Calculated properties

gas-phase reaction ZnMe2(NH2Me) → ZnMe2 + MeNH2 / a collision-limit estimate on ωB97M-V//PBE0-D3(BJ) (remark: not checked against measurements; at the collision or kT/h limit) / log10(k∞,max/s⁻¹) at 200 °C: 13.0
alpha-Al2O3, complex formed by an Al-site vacancy and a Ge dopant on an Al site (VAl–GeAl), charge +1, spin 3/2, about C3 symmetry, nucleus: Al with 6 O at 1.79 to 2.04 Å, 1.94 Å from the atom with the most spin, mean of 3 alike / r2SCAN on HSE06 geometries (remark: a state with opposed spins is lower; the ground state is unsure) / Voronoi spin population of the atom: -0.006 electrons
GaInZnO4 in R3m, Hf dopant on a Ga site (HfGa) / r2SCAN / distance between Hf and its nearest neighbor O in the +1 charge state: 1.97 angstrom / off-centre displacement of the Hf atom at charge +1: 0.01 angstrom
silicon oxycarbide (amorphous, 9 at% C, 0 at% H, model formula Si42C10O64), reaction Si-O + HCl → Si-Cl + H-O of one molecule with one Si-O bond, pre-reactive complex, one typical scissile bond (1.67 Å), attack at Si bearing 3 O and 1 C, leaving-group O attached to 2 Si, angle at O of 131° / r2SCAN+rVV10 (remark: the glass is a bond-switching model) / Bader charge on Si at the site of attack: 3.09 e / partial charge (Bader) on the leaving O: -1.62 e / Bader effective charge of the Cl atom originating from the molecule: -0.42 e / atoms-in-molecules (AIM) net charge of the transferred hydrogen: 0.40 e
a-In-Zn-O (cation ratio In:Zn = 2:1), O atom (bonded to 4 In; 3.28 Å from the defect) at interstitial H (charge +1; as a hydroxyl; nearest metals In at 2.6 Å, Zn at 2.6 Å, In at 2.7 Å, In at 3.1 Å and In at 3.2 Å) / HSE06 on r2SCAN geometries (remark: such values missed their lab check; a learned potential made the glass; includes a lasting rearrangement of the glass) / C_Q(¹⁷O): -3.21 MHz
CoCp2 adsorbed on bare Ge(100), with buckled dimers (p(2×2)), undissociated, 0.78 molecules/nm² / HSE06-D3//r2SCAN+rVV10 (remark: the same calculation in r2SCAN+rVV10 missed its lab check; partly dissociated, with a bond stretched by over 18%; a dense layer's value rather than a lone molecule's) / energy of adsorption, negative when adsorption is favorable: -1.51 eV
In-Ga-Zn oxide (amorphous, 3:1:2 metal atomic ratio), O atom (neighbours In at 2.09 Å (which has 5 O), In at 2.15 Å (7 O), Zn at 2.17 Å (5 O), In at 2.18 Å (5 O)), defect-free, melt-quenched sample 7 / r2SCAN ΔSCF (remark: not checked against measurements; a learned potential made the glass) / O 1s XPS binding energy shift vs. the mean over O atoms in the defect-free film: -0.01 eV
aqueous species Ce(O2)(H2O)6²⁺, dodecahedral, singlet, ligand bound by 2 O; ligand, in any protonation state: peroxide / B3LYP-D4/C-PCM with 12 explicit outer waters / mean coordination bond length ⟨Ce–O_lig⟩: 2.141 angstrom / mean Ce–O(aqua) distance: 2.521 angstrom / number of solute–H···OH₂ hydrogen bonds to the outer waters: 10 / n_HB accepted from outer-shell waters: 2
GaN in the wurtzite structure, (0001) epitaxial film, in-plane biaxial strain -2% / r2SCAN+rVV10 (remark: this method missed its lab check) / ordinary component of the high-frequency dielectric tensor, E ⊥ c: 5.23 / ion-clamped dielectric constant parallel to c: 5.56
4H-SiC(0001) covered with H, reaction CH4(g) + H* → CH3* + H2(g) (exchange with a surface group; the two bonds swap partners) at a surface Si atom, lateral cell area of 0.98 nm² / r2SCAN+rVV10 / Bader atomic charge Q(Si) of the reacting atom in the transition-state structure: 2.86 e / Bader atomic charge Q(C) of the reacting atom in the transition-state structure: -0.43 e
a-In-Zn-O (cation ratio In:Zn = 1:1), In atom (neighbours O at 2.21, 2.27, 2.27, 2.29, 2.30, 2.33 and 2.34 Å; nearest metal Zn at 2.93 Å; 4.65 Å from the defect) at an O vacancy (charge +1; the missing O was bonded to 1 In and 3 Zn; nearest metals In at 1.7 Å, Zn at 2.2 Å, Zn at 2.4 Å, Zn at 2.9 Å and Zn at 3.3 Å) / r2SCAN (remark: a learned potential made the glass; it may ionize in a larger cell; this form is never the stable one in HSE06) / atomic s spin population ρ_s in the PAW sphere: 0.002 electrons / spin-up minus spin-down p occupancy of the atom's PAW sphere: 0.000 electrons / l = 2 spin population in the atom's PAW augmentation sphere: 0.000 electrons
gaseous TaCl4(SMe), name: tetrachloro(methanethiolato)tantalum / binary-encounter-Bethe (BEB) theory on Hartree-Fock orbitals with an ωB97M-V threshold (remark: not checked against measurements; Hartree-Fock's electronic state may differ from DFT's) / electron-impact ionization rate constant (Maxwellian EEDF, T_e = 2 eV): 3.8e-16 m³/s / electron-impact ionization rate constant (Maxwellian EEDF, T_e = 3 eV): 3.6e-15 m³/s / electron-impact ionization rate constant (Maxwellian EEDF, T_e = 5 eV): 2.6e-14 m³/s / electron-impact ionization rate constant (Maxwellian EEDF, T_e = 10 eV): 1.5e-13 m³/s
the transition state of the gas-phase ligand exchange Mo(CH2CHCH2)Cp(CO)2 + BH3 → MoHCp(CO)2 + BH2CH2CHCH2, singlet path, step 1 of 2 / ωB97X-D3(BJ) / d(B–C) for the bond formed by the reaction: 1.82 angstrom / Mayer bond order (MBO) of the B–C bond created during the reaction: 0.63
zero-bias MIM junction of FE Hf0.5Zr0.5O2(001) (Pca2_1) with W(110) on both sides, 8 cation planes thick, ordered alloy, bcc W strained to fit the film, abrupt single-domain model, polarization counted from cubic fluorite, polarized from bottom to top, with one O moved from the film's outermost layer into the electrode at the top interface, one per 79 Å², neutral cell / r2SCAN+rVV10 (remark: not checked against measurements) / vacancy–Zr NN distance in the optimized structure: 2.05 angstrom / vacancy–W NN distance in the optimized structure: 2.08 angstrom / vacancy–O NN distance in the optimized structure: 2.11 angstrom / vacancy–Hf NN distance in the optimized structure: 2.14 angstrom / distance from the moved O to the nearest W (after relaxation): 1.97 Å
CaTiO3 perovskite with 1 Ca on Ti sites and 1 oxygen vacancy per 8 f.u., fully optimized lattice, most stable atomic arrangement found / PBEsol (remark: not checked against measurements) / energy relative to 0.875 perovskite CaTiO3 + 0.25 rock-salt CaO: 297.7 meV per formula unit
reaction of Si(OH)3(OB(OH)2) with H2O2 in water to form B(OH)2(OOH) and Si(OH)4, 1 mol dm⁻³ in pure water, undissociated forms, no explicit solvent / r2SCAN-D4/SMD//B3LYP-D4 (remark: checked against only a few measurements) / Gibbs free energy of reaction at 25 °C: 2.5 kJ mol⁻¹
Rh in Fm-3m, (465) surface, vicinal to (111), no surface reconstruction / RPBE on rescaled PBEsol geometries (remark: not checked against measurements) / surface energy: 2.00 J/m^2
reaction SnH2Cl2(g) → SnHCl2(g) + H(g) / PBE0-D3(BJ)//ωB97X-D3(BJ) (remark: not checked against measurements) / energy required to break the bond at T = 0 K: 2.90 eV
splitting of chemisorbed CH3NH2 into adsorbed CH3NH and a hydrogen adatom on Si-terminated MoSi2(112) with the tetragonal structure / harmonic transition-state theory on r2SCAN+rVV10//rev-vdW-DF2 (remark: the same calculation in rev-vdW-DF2 missed its lab check on barriers) / lg(k_fwd/s⁻¹) at 200 °C: 4.3 / lg(k_fwd/s⁻¹) at 300 °C: 5.8 / lg(k_fwd/s⁻¹) at 400 °C: 6.8 / 300 °C reverse rate constant per site at unit coverages, log10(k/s⁻¹): -0.4 / log10 of the reaction probability per incident gas molecule at 300 °C: -0.1
Sn_Ga-H complex near the a-Al2O3/a-InGaZnO4 interface, 2.5 Å into the a-InGaZnO4 from interface 1 / HISS (remark: one site in one model; includes a wider rearrangement of the stack; not checked against measurements) / reaction energy of passivation with H2 as the atomic reservoir, E_F at midgap of amorphous InGaZnO4 (negative if exothermic): -2.16 eV
amorphous HfO2 with 6.7 OH per nm², reaction OH* + iPrOH → OiPr* + H2O (iPrOH = isopropanol), 1.19 nm² cell / optB88-vdW//r2SCAN+rVV10 (remark: not checked against measurements; one patch of a glass that a learned potential made) / ΔE_rxn (separated reactants → adsorbed products): -1.08 eV / ΔE_rxn (separated reactants → separated products): -0.12 eV / desorption energy E_des of the gas-phase product: 0.96 eV
a bilayer of α-In2Se3 (fourfold side up) on α-In2Se3 (fourfold side down) sliding from AbBcA BaCcB to AbBcA CbAaC stacking, at -1% biaxial strain, sites lettered from the bottom, anions in capitals / optB86b-vdW (remark: the same calculation in r2SCAN+rVV10 missed its lab check; a layer's own planes slip at some shifts, so it may keep its form only by symmetry; sensitive to the choice of valence shells) / Frenkel–Kontorova width of a shear-type domain wall: 3.26 nm
solid Al(tBu)3, molecular crystal in P21/c with Z = 8 in the primitive cell, ordered approximant of a disordered structure / r2SCAN-D4//rev-vdW-DF2 (remark: the same calculation in rev-vdW-DF2 missed its lab check on differences between like compounds) / electronic sublimation energy (no vibrational corrections): 86.5 kJ mol⁻¹ / estimated sublimation enthalpy ΔH_sub at 298 K (static ΔE_sub − 2RT): 81.5 kJ mol⁻¹ / van der Waals (D4) contribution to the static-lattice sublimation energy: 54.5 kJ mol⁻¹
a-Ga-Zn-O (cation ratio Ga:Zn = 2:1), O atom (bonded to 4 Ga; 3.69 Å from the defect) at an O vacancy (charge +2; the missing O was bonded to 3 Ga; nearest metals Ga at 2.0 Å, Ga at 2.2 Å, Ga at 2.4 Å, Zn at 3.1 Å and Ga at 3.1 Å) / HSE06 on r2SCAN geometries (remark: such values missed their lab check; a learned potential made the glass) / C_Q(¹⁷O): 3.05 MHz